{"formula": "AlN", "case": "complex of a silicon dopant on an aluminum site and a titanium dopant on an aluminum site, charge 0, spin 1, about C1 symmetry, nucleus: Al with 4 N at 1.83 to 1.91 Å, 3.14 Å from the atom with the most spin", "xc": "HSE06", "²⁷Al quadrupolar coupling constant [MHz]": -4.07, "quadrupolar asymmetry parameter ηQ": 0.69, "Voronoi spin population of the atom [electrons]": 0.006, "Ns↑ − Ns↓ in the atom's PAW sphere [electrons]": 0.002, "local p-channel spin population (PAW-sphere projection) [electrons]": 0.002}